Task: estimate the HSE06 result for a (100) slab of Ca$_2$Pd$_2$Ga [#15] (14.3 Å thick layer).
Answer: work function φ 3.14 eV

Task: estimate the SevenNet-0 (machine-learned potential) result for Ba2ZnAsSb [P21/m].
Answer: polycrystalline shear modulus in the Voigt-Reuss-Hill approximation 11.16 GPa, Hill Young's modulus E$_H$ 29.42 GPa, ν$_{VRH}$ 0.318, longitudinal sound velocity v$_l$ (polycrystalline) 2.923 km/s, transverse acoustic velocity v$_T$ in polycrystalline form 1.509 km/s and Debye temperature from elastic wave velocities 151.8 K

Q: What does TPSS give for manganese tetraboride [#58] (remark: doubtful: it includes the strain energy of another functional's geometry)?
A: The E$_{form}$ is -0.29 eV atom⁻¹.

Task: estimate the r²SCAN+rVV10 result for P substituting for C (site 5 of 5) in Si6C5Ge [Pm] (20% P).
Answer: density of states within about 0.4 eV of the Fermi energy 0.128 states/eV per atom

Q: What does r2SCAN give for neutral antisite selenium on the tin sublattice in YIn$_2$SnSe$_4$ [#10] (supercell of 32 atoms) (remark: doubtful: the cell's symmetry or starting geometry may have kept it from a lower structure)?
A: The density of states within about 0.4 eV of the Fermi energy is 0.232 states/eV per atom.

Task: estimate the PBEsol result for a neutral cobalt vacancy (6-fold site) in HfCoAl [#157] (27-atom supercell, elemental reference states).
Answer: energy of formation 0.97 eV

Q: What does HSE06 give for the (11-20) surface of LaNiGa [P63/mmc] (4.3 Å film)?
A: The density of states within about 0.2 eV of the Fermi energy is 0.696 states/eV per atom.

Q: What does r2SCAN give for a hafnium atom occupying a nickel lattice site in nickel tantalate [#136] (1 of 4 replaced)?
A: The net spin magnetic moment per cell is 4 μ_B and the largest local magnetic moment (spin contribution) is 1.482 μ_B.